DFT results

With r2SCAN meta-GGA, we obtain for an In atom (bonded to 5 O; 3.18 Å from the defect) at interstitial H (charge -1; as a hydroxyl; nearest metals Ga at 2.5 Å, In at 2.6 Å, In at 2.7 Å, Ga at 2.8 Å and In at 3.1 Å) in amorphous In-Ga-Zn-O (In:Ga:Zn = 4:1:1) (remark: not checked against measurements; a learned potential made the glass; metals trap two of the electrons, and in HSE06 such forms are almost never as stable as charge +1; includes a lasting rearrangement of the glass; without the cell's charged background, about 0.2 eV higher per unit of positive charge; with the core hole its sign may differ) an initial-state In 1s core-level binding energy shift relative to the In average in the defect-free film of -0.31 eV and an initial-state chemical shift of the In 1s XPS binding energy from the same atom's defect-free value of -0.50 eV.
With HSE06 hybrid DFT, we obtain for a copper substitutional on silicon in 4H-silicon carbide (lattice site of multiplicity 2 and Wyckoff letter b, bonded to 4 C, bond lengths averaging 1.89 Å) (remark: less sure for a partly filled d or f shell; the host's gap may be too narrow; this method missed its lab check) a transition level ε(2-/3-) measured from the VBM of 2.72 eV and a transition level ε(2-/3-) measured down from the CBM of 0.42 eV.
Calculations on an O atom (bonded to 2 In and 1 Ga; 2.18 Å from the defect) at interstitial H (charge -1; as a hydroxyl; nearest metals In at 2.5 Å, Ga at 2.6 Å, Ga at 2.7 Å, In at 2.8 Å and Ga at 2.9 Å) in amorphous InGaZnO4 with HSE06 on r2SCAN geometries (remark: such values missed their lab check; a learned potential made the glass; metals trap two of the electrons, and in HSE06 such forms are almost never as stable as charge +1) yield a ¹⁷O quadrupolar coupling constant C_Q of 5.58 MHz.
Calculations on Al3Ru2 (I4/mmm, no. 139) (0.2 atomic percent excess ruthenium) with RPBE + transition-state theory with r2SCAN vibrations (remark: the same calculation in r2SCAN missed its lab check on diffusion in compounds; uses lower magnetic states in which it wasn't relaxed; a lower path may exist) yield an activation energy for net-transport (non-tracer) diffusion of Ru in the basal plane at 300 °C of 1.71 eV, a common logarithm of the basal-plane net-transport diffusivity (not the tracer value) of ruthenium in cm²/s at 100 °C of -27.4, a common logarithm of the basal-plane net-transport diffusivity (not the tracer value) of ruthenium in cm²/s at 300 °C of -19.3 and a common logarithm of the basal-plane net-transport diffusivity (not the tracer value) of ruthenium in cm²/s at 400 °C of -17.1.
Calculations on gaseous RuCpH(CO)⁻ (doublet, anion of: carbonyl(cyclopentadienyl)hydridoruthenium) with ωB97X-D3(BJ) yield a ZPVE of 2.672 eV.
Calculations on a substitutional gold dopant complexed with an interstitial fluorine atom in Si (silicon) (q = -1, point group C1, approximately Cs) with PBEsol at r2SCAN's lattice yield a d(F–Si) at the defect (64-atom host supercell, 1 k-point) of 1.649 Å.
Calculations on an interstitial chlorine atom in AlN (aluminum nitride) (net charge +1 e) with GGA-PBEsol yield a minimum chlorine–nitrogen separation r_min of 1.71 Å, a radial force constant of the shortest Cl–N pair of 16.7 eV/Å², a minimum chlorine–aluminum separation r_min of 2.14 Å, a radial force constant of the shortest Cl–Al pair of 11.2 eV/Å², a 2nd shortest Cl-Al interatomic distance around Cl of 2.22 Å and a radial Cl–Al force constant k_r (2nd closest neighbouring Al atom) of 8.0 eV/Å².
With r2SCAN+rVV10, we obtain for a polar Pca2_1 ZrO2(001) slab between the N faces of two TaN(111) electrodes shorted together (8 cation planes thick, rock-salt TaN strained to fit the film, abrupt single-domain model, polarization counted from cubic fluorite, polarity named as it started, planes counted from the interface that the polarization points away from) (remark: not checked against measurements; the film didn't stay uniform, so its phase and any polarization are only the starting ones; an electrode reconstructed) an average cation Bader charge in cation layer 1 of 2.64 e, an average cation Bader charge in cation layer 2 of 2.67 e, an average cation Bader charge in cation layer 3 of 2.68 e, an average cation Bader charge in cation layer 4 of 2.68 e, an average cation Bader charge in cation layer 5 of 2.68 e and an average cation Bader charge in cation layer 6 of 2.68 e.
With r2SCAN meta-GGA, we obtain for an O vacancy with added NH near the a-HfO2/a-InGaZn4O7 interface (distance from interface 1 into the amorphous InGaZn4O7: 0.6 Å) (remark: one site in one model; a nearby site is lower; a lower state of another sort isn't counted; includes a wider rearrangement of the stack; a lower structure may be missing; the passivant doesn't stay bonded at the defect; not checked against measurements) a binding energy of NH at the defect relative to a free NH radical (positive if bound), same charge +2 before and after of 1.90 eV and a NH binding energy referenced to the free radical (E_F at the valence band edge E_V of amorphous InGaZn4O7, positive if favorable) of 3.40 eV.
Calculations on one Cl atom replacing one O atom in amorphous In-Ga oxide (In:Ga atomic ratio 1:2) (in place of an O atom that had two Ga neighbors at 1.84 and 1.88 Å and one In neighbor at 2.17 Å) with DD-PBE0 (remark: a learned potential made the glass; not checked against measurements; one site in one model) yield a ΔE for filling V_O with ½Cl2 (q = 0 → +1, E_F = E_CBM, negative if favorable) of -1.64 eV and a ΔE for filling V_O with ½Cl2 (q = +2 → +1, E_F = E_CBM, negative if favorable) of -1.10 eV.
Calculations on SiH2(NEt2)2 adsorbed on Ru(0001), with a full layer of H in fcc hollows (molecular adsorption, coverage 0.63 nm⁻²) with r2SCAN+rVV10 (remark: not checked against measurements; at best metastable, as a reacted form is lower in r2SCAN+rVV10) yield an E_ads (negative for stable adsorption) of -1.00 eV.
Calculations on a cadmium substitutional on gallium complexed with a silicon substitutional on gallium in GaN (gallium nitride) (spin magnetic moments of 1 and 0 μB in charge states +1 and 0, respectively) with HSE06 hybrid DFT (remark: from an extrapolated curve; such barriers missed their lab check, and real ones can be far lower) yield a Marcus barrier for hole capture in charge state 0 of 0.05 eV.
Calculations on a molybdenum substitutional on cadmium in zinc-blende cadmium sulfide (F-43m, no. 216) with HSE06 hybrid DFT (remark: less sure for a partly filled d or f shell) yield a transition level ε(2+/+) measured from the VBM of 1.33 eV, a transition level ε(2+/+) measured down from the CBM of 0.78 eV, a transition level ε(+/0) measured from the VBM of 1.96 eV and a donor ionization energy (+/0) of 0.15 eV.
With rev-vdW-DF2, we obtain for Mo(CH2CHCH2)* dissociation to Mo(CH2CCH2)* + H* at the (321) surface of molybdenum (remark: this method puts whole depositions too far uphill) a surface reaction energy ΔE, each adsorbate in its own cell of -0.15 eV.
With HSE06 hybrid DFT, we obtain for B on Si's site next to P on Si's site in α-quartz SiO2 (P3221) (charge -1, spin 1/2, about C1 symmetry, nucleus: Si with 4 O at 1.60 to 1.63 Å, 3.13 Å from the atom with the most spin) (remark: this charge is never the stable one; the isotropic part lacks core polarization) a ²⁹Si isotropic hyperfine coupling constant of -11.3 MHz and an A_dip(²⁹Si) (A∥ = A_iso + 2A_dip) of -2.21 MHz.
With HSE06 hybrid DFT, we obtain for a zinc substitutional on silicon in sinoite (disilicon dinitride oxide) (charge-state-specific ground-state geometry) (remark: the supercell may bias an open shell's anisotropy; not checked against measurements) a lowest principal value of the force dipole tensor at defect charge q = 0 (positive when it dilates the crystal) of 4.2 eV, an intermediate principal elastic dipole component, charge 0 (sign convention: positive = expansive) of 10.2 eV and a largest principal value of the elastic dipole tensor in charge state 0 (positive for lattice expansion) of 11.0 eV.
With scalar-relativistic LDA, we obtain for the isolated neutral Hf–W diatomic system (lowest-energy electronic solution found, vs. two non-interacting atoms) (remark: not checked against measurements) a two-body interaction energy at 0.9 Å separation of 429.8 eV and a two-body interaction energy at 1 Å separation of 251.1 eV.
With HSE06 hybrid DFT, we obtain for Ir2BaB2 (I4/mmm, no. 139) (crystal structure from r2SCAN) a ⟨v_F⟩ of 6.72 ×10⁵ m/s.
Calculations on the aqueous cleavage of the Si-O bond of Si(CH3)3-OSi(OH)3 (a cluster model of a silylated oxide or low-k film) by water (helped by NH3) (3 more waters included explicitly, 1 mol dm⁻³ etchant, proceeds directly with no adduct) with PBE0-D3(BJ)/SMD//B3LYP-D4 (remark: this method missed its lab check) yield a free energy of the pre-reaction complex with respect to the isolated reactants at 25 °C of 6.0 kJ mol⁻¹, a Gibbs energy of the transition state relative to the separated reactants (Si-O forms, Si-O breaks and H transfer, 25 °C) of 92.2 kJ/mol and a Gibbs energy ΔG of the post-reactive complex relative to the reactants at infinite separation (25 °C) of 17.4 kJ mol⁻¹.
With transition-state theory on rev-vdW-DF2//r2SCAN+rVV10, we obtain for the reaction [C5H7O2]* + Mo(C6H6)2 → [C5H7O2]Mo(C6H6)* + C6H6 at a full inhibitor layer of acetylacetone (enol) (bound by Hacac + OH* → C5H7O2* + H2O; 3.6 per nm²), less one molecule per cell, on a-Al2O3 with a surface OH coverage of 7.2 per nm² (1.11 nm² slab cell, gas phase at 10 Pa) (remark: not checked against measurements; a lower path may exist; a structure isn't fully relaxed; an unconfirmed saddle; one patch of a glass that a learned potential made; the slab has a lower form; with estimated vibrations) a base-10 logarithm of the per-site net rate in s⁻¹ at 150 °C, assuming no competing reactions of -21.6, a base-10 logarithm of the per-site net rate in s⁻¹ at 250 °C, assuming no competing reactions of -17.3 and a base-10 logarithm of the per-site net rate in s⁻¹ at 350 °C, assuming no competing reactions of -14.4.
Calculations on an O atom (bonded to 2 In and 3 Zn at 1.95 to 2.52 Å) in amorphous In-Zn oxide (In:Zn = 1:5) (defect-free, quenched sample 1) with r2SCAN meta-GGA (remark: such values missed their lab check; a learned potential made the glass) yield a ¹⁷O quadrupolar coupling constant C_Q of -1.70 MHz and a quadrupolar asymmetry parameter η_Q of 0.41.
With transition-state theory on r2SCAN+rVV10 (no better than guessing on published processes), we obtain for the initial uptake of tricarbonyl(2,3-dimethylbutadiene)ruthenium after the inhibitor aniline (100 Pa; a layer with a one-molecule gap in each cell wherever it stays) on bare TiN(100) compared with a-Si3N4 terminated by 4.3 NH2 and 4.3 NH groups per nm² (precursor partial pressure 10 Pa) (remark: this method missed its lab check on sticking probabilities; first steps on ideal surfaces, not a film's selectivity; one patch of a glass that a learned potential made; the limits are for a further step that takes 1 s or no time; the slab has a lower form; this approach missed its lab check on selectivity; uptake on TiN(100) is rough) a log₁₀ of uptake rate on TiN(100) over Si3N4 (lower limit, 150 °C) of -10.6, a log₁₀ of uptake rate on TiN(100) over Si3N4 (lower limit, 250 °C) of -9.3, a log₁₀ of uptake rate on TiN(100) over Si3N4 (lower limit, 350 °C) of -8.2, an upper limit of log10 of the uptake rate on TiN(100) over that on Si3N4 at 150 °C of 2.3, an upper limit of log10 of the uptake rate on TiN(100) over that on Si3N4 at 250 °C of 1.4 and an upper limit of log10 of the uptake rate on TiN(100) over that on Si3N4 at 350 °C of 0.8.
Calculations on one impact of a neutral 15 eV Ar atom on fluorinated monoclinic HfO2(-111) surface with 18.3 F atoms per nm² (incident along the normal, aimed at a point 0.1 Å from the highest atom, which is F, on a line that passes 0.08 Å from F 1.8 Å above the top and 0.69 Å from Hf at the top, slab at 0 K, depths below the host's highest atom, negative above it) with r2SCAN molecular dynamics (remark: one trajectory, not a mean) yield an instantaneous penetration depth of the projectile at 1.3 fs of -5.02 Å, an instantaneous penetration depth of the projectile at 8.9 fs of -4.37 Å, an instantaneous penetration depth of the projectile at 16.7 fs of -3.72 Å, an instantaneous penetration depth of the projectile at 26.3 fs of -3.11 Å, an instantaneous penetration depth of the projectile at 28.7 fs of -3.02 Å and an instantaneous penetration depth of the projectile at 69.6 fs of -3.30 Å.
Calculations on an O atom (bonded to 3 Ga; 2.70 Å from the defect) at an O vacancy holding two H (charge 0; as two H on metals; the missing O was bonded to 4 Ga; nearest metals Ga at 1.8 Å, Ga at 2.1 Å, Ga at 2.2 Å, Ga at 2.3 Å and Ga at 3.2 Å) in amorphous Ga2O3 with r2SCAN meta-GGA (remark: such values missed their lab check; a learned potential made the glass) yield a ¹⁷O quadrupolar coupling constant C_Q of 5.99 MHz and a quadrupolar asymmetry parameter η_Q of 0.39.